LiCuAl2Se4 [#121], aluminum-site cadmium, 1 in 8 / DFT-LDA (remark: doubtful: it includes the strain energy of another functional's geometry) / energy of substitution: 1.64 eV
InHS [P-1], Sb substituting for S, 1 in 8 / HSE06+D3(BJ) (remark: doubtful: it includes the strain energy of another functional's geometry) / energy of substitution: 2.89 eV